Calculated properties

## P63/mmc Hf(0001) on P63/mmc MoTe2(0001)
r2SCAN+rVV10 with HSE06 band edges results
remark: this method failed a lab check: a barrier's change between two metals on one substrate
electron barrier: 0.498 eV
hole barrier: 0.710 eV

## CdZnTe2(112) [zincblende (110)] with an Er(0001) overlayer, fit 3
r2SCAN+rVV10 with HSE06 band edges results
remark: this method failed a lab check: a barrier's change between two metals on one substrate; 4f levels left out
electron barrier: 0.393 eV
hole barrier: 1.14 eV

## Cu2ZnSiS4(010) with a NiB(010) overlayer
r2SCAN+rVV10 with HSE06 band edges results
remark: this method failed a lab check: a barrier's change between two metals on one substrate
electron barrier: 1.94 eV
hole barrier: 0.764 eV

## F-43m GaSb(110) on I41/amd HfSiO4(100)
r2SCAN+rVV10 with HSE06 band edges results
valence offset (film less substrate): 4.61 eV
conduction offset (film less substrate): -2.07 eV

## hexagonal YSi2(10-11)/TaON(100)
r2SCAN+rVV10 results
remark: this method failed a lab check: work of separation
work of separation: 1.14 J/m²

## MgAg(100)/SiC(110) [F-43m]
r2SCAN+rVV10 results
shortest distance across: 2.14 Å
interface dipole: -1.71 eV

## film of SrF2(111) on InSe(0001) [P63/mmc]
r2SCAN+rVV10 with HSE06 band edges results
valence offset (film less substrate): -3.86 eV
conduction offset (film less substrate): 4.09 eV

## BaMg2P2(10-11)/cubic SrZrO3(100)
r2SCAN+rVV10 results
work of separation: 1.41 J/m²
shortest distance across: 2.21 Å
interface dipole: 0.336 eV

## Im-3m K(110) on P63/mmc Ti(10-11)
r2SCAN+rVV10 results
work of separation: 1.03 J/m²
shortest distance across: 3.34 Å
contact potential: -1.59 eV

## Pd(110)/SnSe monolayer junction
r2SCAN+rVV10 results
remark: the sheet didn't stay whole
unrelaxed work of separation: 3.34 J/m²
spacing: 1.36 Å
work function of the contact: 4.87 eV
change of vacuum level on adding the sheet: -0.472 eV

## Rh(111)/NaTaO3(120) (orthorhombic perovskite type) stack
r2SCAN+rVV10 results
spacing: 1.48 Å

## film of BaF2(110) on InS(010), fit 4
r2SCAN+rVV10 with HSE06 band edges results
valence offset (film less substrate): -3.51 eV
conduction offset (film less substrate): 3.44 eV